Simulation summary

r2SCAN meta-GGA predicts that tetragonal TiPd<sub>2</sub>Bi (P4/mmm) has an imaginary part of the dielectric constant due to interband transitions at 0.5 eV of 25, an imaginary part of the dielectric constant due to interband transitions at 0.75 eV of 18, an imaginary part of the dielectric constant due to interband transitions at 1 eV of 20, an imaginary part of the dielectric constant due to interband transitions at 1.25 eV of 32, an imaginary part of the dielectric constant due to interband transitions at 1.5 eV of 29 and an imaginary part of the dielectric constant due to interband transitions at 2 eV of 30.

r2SCAN meta-GGA predicts that cubic BaNbS<sub>3</sub> (Pm-3m) has an imaginary part of the dielectric constant due to interband transitions at 0.5 eV of 1.5, an imaginary part of the dielectric constant due to interband transitions at 0.75 eV of 0.40, an imaginary part of the dielectric constant due to interband transitions at 1 eV of 0.23, an imaginary part of the dielectric constant due to interband transitions at 1.25 eV of 0.25, an imaginary part of the dielectric constant due to interband transitions at 1.5 eV of 0.43 and an imaginary part of the dielectric constant due to interband transitions at 2 eV of 2.2.

r2SCAN meta-GGA gives tetragonal Sc<sub>2</sub>ZrCu (P4/mmm) an imaginary part of the dielectric constant due to interband transitions at 3 eV of 9.6 and an imaginary part of the dielectric constant due to interband transitions at 5 eV of 6.6.

r2SCAN meta-GGA gives orthorhombic LaAu<sub>10</sub>Bi (Pmmm) an imaginary part of the dielectric constant due to interband transitions at 0.5 eV of 66, an imaginary part of the dielectric constant due to interband transitions at 0.75 eV of 62, an imaginary part of the dielectric constant due to interband transitions at 1 eV of 49, an imaginary part of the dielectric constant due to interband transitions at 1.25 eV of 35, an imaginary part of the dielectric constant due to interband transitions at 1.5 eV of 24 and an imaginary part of the dielectric constant due to interband transitions at 2 eV of 15.

r2SCAN meta-GGA predicts that Zr3Ru2Rh (P4/mmm) has an imaginary part of the dielectric constant due to interband transitions at 3 eV of 16 and an imaginary part of the dielectric constant due to interband transitions at 5 eV of 13.

r2SCAN meta-GGA gives PtIn3Ga3Ge2 (P-62m) an imaginary part of the dielectric constant due to interband transitions at 3 eV of 13 and an imaginary part of the dielectric constant due to interband transitions at 5 eV of 4.4.

r2SCAN meta-GGA gives MnNi4 (Immm) an imaginary part of the dielectric constant due to interband transitions at 0.5 eV of 27, an imaginary part of the dielectric constant due to interband transitions at 0.75 eV of 30, an imaginary part of the dielectric constant due to interband transitions at 1 eV of 32, an imaginary part of the dielectric constant due to interband transitions at 1.25 eV of 35, an imaginary part of the dielectric constant due to interband transitions at 1.5 eV of 29 and an imaginary part of the dielectric constant due to interband transitions at 2 eV of 22.

r2SCAN meta-GGA gives hexagonal Nb<sub>4</sub>InB<sub>2</sub>As (P-6m2) an imaginary part of the dielectric constant due to interband transitions at 0.5 eV of 58, an imaginary part of the dielectric constant due to interband transitions at 0.75 eV of 41, an imaginary part of the dielectric constant due to interband transitions at 1 eV of 32, an imaginary part of the dielectric constant due to interband transitions at 1.25 eV of 29, an imaginary part of the dielectric constant due to interband transitions at 1.5 eV of 25 and an imaginary part of the dielectric constant due to interband transitions at 2 eV of 18.

r2SCAN meta-GGA predicts that Sr4Au5Zn2 (P2/m) has an imaginary part of the dielectric constant due to interband transitions at 3 eV of 6.1 and an imaginary part of the dielectric constant due to interband transitions at 5 eV of 4.4.

r2SCAN meta-GGA gives LaRhPN (P4/nmm) an imaginary part of the dielectric constant due to interband transitions at 3 eV of 8.1 and an imaginary part of the dielectric constant due to interband transitions at 5 eV of 7.5.

r2SCAN meta-GGA gives orthorhombic Sc<sub>2</sub>MgAl<sub>5</sub> (Amm2) an imaginary part of the dielectric constant due to interband transitions at 3 eV of 19 and an imaginary part of the dielectric constant due to interband transitions at 5 eV of 10.

r2SCAN meta-GGA gives orthorhombic Mg<sub>3</sub>GaAl (Immm) an imaginary part of the dielectric constant due to interband transitions at 0.5 eV of 99, an imaginary part of the dielectric constant due to interband transitions at 0.75 eV of 64, an imaginary part of the dielectric constant due to interband transitions at 1 eV of 62, an imaginary part of the dielectric constant due to interband transitions at 1.25 eV of 54, an imaginary part of the dielectric constant due to interband transitions at 1.5 eV of 52 and an imaginary part of the dielectric constant due to interband transitions at 2 eV of 31.

r2SCAN meta-GGA gives tetragonal ScHfAu<sub>4</sub> (P4/mmm) an imaginary part of the dielectric constant due to interband transitions at 0.5 eV of 10, an imaginary part of the dielectric constant due to interband transitions at 0.75 eV of 12, an imaginary part of the dielectric constant due to interband transitions at 1 eV of 16, an imaginary part of the dielectric constant due to interband transitions at 1.25 eV of 18, an imaginary part of the dielectric constant due to interband transitions at 1.5 eV of 16 and an imaginary part of the dielectric constant due to interband transitions at 2 eV of 19.

r2SCAN meta-GGA predicts that Mg3Ga11 (Immm) has an imaginary part of the dielectric constant due to interband transitions at 3 eV of 13 and an imaginary part of the dielectric constant due to interband transitions at 5 eV of 2.3.

r2SCAN meta-GGA predicts that monoclinic MoPd<sub>4</sub>Pt (P2/m) has an imaginary part of the dielectric constant due to interband transitions at 0.5 eV of 124, an imaginary part of the dielectric constant due to interband transitions at 0.75 eV of 95, an imaginary part of the dielectric constant due to interband transitions at 1 eV of 68, an imaginary part of the dielectric constant due to interband transitions at 1.25 eV of 54, an imaginary part of the dielectric constant due to interband transitions at 1.5 eV of 46 and an imaginary part of the dielectric constant due to interband transitions at 2 eV of 34.

r2SCAN meta-GGA gives CoNi6Zn (P4/mmm) an imaginary part of the dielectric constant due to interband transitions at 0.5 eV of 84, an imaginary part of the dielectric constant due to interband transitions at 0.75 eV of 74, an imaginary part of the dielectric constant due to interband transitions at 1 eV of 67, an imaginary part of the dielectric constant due to interband transitions at 1.25 eV of 41, an imaginary part of the dielectric constant due to interband transitions at 1.5 eV of 29 and an imaginary part of the dielectric constant due to interband transitions at 2 eV of 22.